| Compound | Space group | Case | Functional | Remark | Result |
|---|---|---|---|---|---|
| tetragonal ScRh2Pt | P4/mmm | - | DFT (r2SCAN) | - | volume per atom 15.1 A^3/atom |
| Cd4S2SeTe | I-42m | - | rSCAN | doubtful: it includes the strain energy of another functional's geometry | formation energy per atom -0.70 eV atom⁻¹ |
| hexagonal Mn2Ge | P63/mmc | +1% biaxial strain in the (0001) plane | hybrid DFT (HSE06) | doubtful | strain-induced change in total energy 1.850 meV atom⁻¹; average in-plane normal stress (+ tensile, − compressive) 1.565 GPa |
| orthorhombic zinc aluminate (ZnAl2O4) | Cmcm | - | DFT (PBEsol) | - | calculated E_g (direct) 3.714 eV |
| Hg4S2SeTe | I-42m | - | DFT (PBEsol) | - | frequency of the lowest Γ-point optical mode (negative values denote imaginary frequencies) 19.86 cm⁻¹; mean κ_lat (T = 300 K) 0.517 W/mK; lattice thermal conductivity κ_L along c at 300 K 0.419 W/mK; isotopically pure lattice thermal conductivity κ_pure at 300 K, averaged over x, y and z 0.517 W/mK |
| TaNbAsSb | Pmm2 | - | DFT (r2SCAN) | - | density ρ 10.09 g/cm^3; avg. NN distance r_NN 2.680 Å; cell parameter a 3.564 Å; lattice constant b 3.573 Å; c 12.16 Å; average Sb-site bond length (6 nearest neighbors) 2.770 Å |
| Zr2TaSiC4 | P3m1 | - | MACE-MPA-0 (machine-learned potential) | - | volume per atom 14.5 A^3/atom |
| cubic TiMnRhSn | F-43m | - | RPA@r2SCAN | - | formation energy per atom -0.53 eV atom⁻¹ |